NiPdAgIn (space group Pmmm) by MACE-MPA-0 (machine-learned potential) -> enthalpy of formation -0.15 eV atom⁻¹
AgAl$_5$ (space group P-1) by SevenNet-l3i5 (machine-learned potential) -> enthalpy of formation 0.01 eV atom⁻¹
SnGeO$_4$ (space group Cmmm) by DFT (PBEsol) -> enthalpy of formation -1.74 eV atom⁻¹
Ca2Zn3Si (space group R-3m) by DFT-LDA (remark: doubtful: it includes the strain energy of another functional's geometry) -> enthalpy of formation -0.33 eV atom⁻¹
Rb$_2$Ag$_2$SeTe (space group P-6m2) by r2SCAN meta-GGA -> enthalpy of formation -0.78 eV atom⁻¹
ZrMoZn$_4$ (space group F-43m) by revTPSS -> enthalpy of formation -0.23 eV atom⁻¹
Rh$_2$AuAl (space group P4/mmm) by r2SCAN meta-GGA -> enthalpy of formation -0.39 eV atom⁻¹
SrCa$_3$Sn$_2$O$_8$ (space group Pm) by DFT (PBEsol) -> enthalpy of formation -2.55 eV atom⁻¹